{"formula": "Bi2MgRuO6", "sg": "P21/c", "xc": "r²SCAN", "formation energy [eV/atom]": -1.6}
{"formula": "Ba2Pd6CuP", "sg": "No. 166", "xc": "r²SCAN", "formation energy [eV/atom]": -0.5}
{"formula": "La3YbCu2O8", "sg": "No. 99", "xc": "r²SCAN", "formation energy [eV/atom]": -2.8}
{"formula": "Sc3Pt2In", "sg": "No. 123", "xc": "r²SCAN", "formation energy [eV/atom]": -1.1}
{"formula": "TlMnBr3", "sg": "No. 62", "xc": "r2SCAN+U+rVV10", "formation energy [eV/atom]": -1.2}
{"formula": "MgAl2", "sg": "No. 194", "xc": "r²SCAN", "formation energy [eV/atom]": 0.0}
{"formula": "C19H16ClNO", "sg": "No. 2", "xc": "r2SCAN+rVV10", "formation energy [eV/atom]": -0.1}
{"formula": "Er4Os7Ge6", "sg": "No. 229", "xc": "r²SCAN", "formation energy [eV/atom]": -0.5}